Simulation summary

YSc5Ga6 [Immm] was studied in r2SCAN, where its ω_p equals 3.74 eV, its Fermi-surface rms average of v_F equals 5.08 ×10⁵ m/s, its resistivity–mean free path product (ρλ) equals 20.5 ×10⁻¹⁶ Ω m², its smallest principal plasma frequency equals 3.67 eV, its maximum plasma frequency equals 3.85 eV and its resistivity–mean free path product along the best axis equals 19.6 ×10⁻¹⁶ Ω m².

LuNi2O4 [Fd-3m, no. 227] was studied in r²SCAN+U, where its V_zz(Lu) equals 0.00 ×10²¹ V/m², its V_zz(Ni) equals -0.77 ×10²¹ V/m², its EFG asymmetry (Ni) equals 0.00, its magnitude of C_Q(Ni) equals 3.03 MHz, its highest-frequency Ni NQR line equals 1.51 MHz and its V_zz(O) equals -5.24 ×10²¹ V/m².

Within r2SCAN, Mg2PtAg [P4/mmm, no. 123] is found to have an average QTAIM charge of Mg of 1.60 e, an average QTAIM charge of Pt of -2.00 e and an average QTAIM charge of Ag of -1.19 e.

Sc6VO12 [R-3, no. 148] was studied in r2SCAN, where its ω_p equals 0.98 eV, its Fermi-surface rms average of v_F equals 0.98 ×10⁵ m/s, its resistivity–mean free path product (ρλ) equals 55.2 ×10⁻¹⁶ Ω m², its smallest principal plasma frequency equals 0.97 eV, its maximum plasma frequency equals 1.00 eV and its resistivity–mean free path product along the best axis equals 54.6 ×10⁻¹⁶ Ω m².

Ag2Mn3V3O12 [C2/c, no. 15] was studied in r²SCAN+U shifted to the HSE06 gap, where its n_∞ equals 2.42, its optical dielectric constant equals 5.88, its RI at 589 nm equals 2.52, its optical birefringence (λ → ∞) equals 0.144, its optical birefringence at 589 nm equals 0.640 and its threshold energy for direct absorption of 1 per micrometer equals 1.25 eV.

Within r2SCAN, Ag5Au2Ga2 [C2/m, no. 12] is found to have a product of resistivity and electron mean free path along the least favourable axis of 15.3 ×10⁻¹⁶ Ω m².

NiPt [R-3m, no. 166] was studied in r2SCAN, where its average QTAIM charge of Ni equals 0.38 e and its average QTAIM charge of Pt equals -0.38 e.

ScRh3Zn2 [P-3m1, no. 164] was studied in r2SCAN, where its Sc 3d electron count per atom (filled states) equals 1.9, its E_F-referenced center of mass of the occupied Sc 3d partial DOS equals -2.51 eV, its Rh 4d electron count per atom (filled states) equals 8.6, its E_F-referenced center of mass of the occupied Rh 4d partial DOS equals -2.15 eV, its Zn 3d electron count per atom (filled states) equals 10 and its E_F-referenced center of mass of the occupied Zn 3d partial DOS equals -6.78 eV.